Computed values

- tetragonal Ta4N5 (space group I4/m), interstitial hydrogen (H_i), alternative low-energy site, H coordinated by 1 N, 1.22 Å from the nearest ideal N position: r²SCAN shortest H-N distance 1.04 Å